Computed values

compound & symmetry & system & theory & result & experiment \\
\hline
S3 Se1 Sn1 Ti1 & - & isolated sheet, biaxially strained in plane by +1% & PBEsol+SOC & density of states within about 0.2 eV of the Fermi level 0.192 states/eV per atom & - \\
tetragonal Co & No. 139 & - & DFT-LDA & density of states within about 0.2 eV of the Fermi level 1.406 states/eV per atom; mean Fermi velocity 3.162 10⁵ m/s; spin polarisation near the Fermi level -76.66 %; largest spin moment on one atom 1.633 μB & Co (phase not stated): ordered moment 1.71 μB (for Co, spin moment, 3d plus 4s, neutron diffraction) \\
trigonal Ga4 N3 Sb1 & No. 156 & under 0.5 GPa pressure & r2SCAN meta-GGA & density of states within about 0.2 eV of the Fermi level 0.127 states/eV per atom & - \\
CuAl2-type Mo$_{2}$B & - & biaxially strained by +2% in the (001) plane, cell otherwise fixed & WC & density of states within about 0.2 eV of the Fermi level 0.772 states/eV per atom & - \\